Simulation summary

1. InGaZnO<sub>4</sub> in a low-density amorphous state at 5.24 g/cm³, O atom (bonded to 1 Ga and 2 Zn at 1.86 to 1.95 Å), quenched, defect-free, sample ID 2: HSE06 on r²SCAN geometries (remark: such values missed their lab check; a learned potential made the glass) quadrupole coupling C_Q of ¹⁷O -3.53 MHz